DFT results

Q: What does r²SCAN+U give for the MnMg4O5 (201) surface (C2/m, No. 12) (outermost layer a half layer of O, subsurface Mg and O)?
A: The moment within spheres of topmost atoms (Mn) is 4.17 μB.

Q: What does r²SCAN with HSE06 band edges give for the O self-interstitial in PtSm2BaO5 (P4/mbm, No. 127) (remark: further charges may be stable)?
A: The unpaired electrons (charge 0) is 0.00, the unpaired electrons (charge -1) is 1 and the unpaired electrons (charge -2) is 0.00.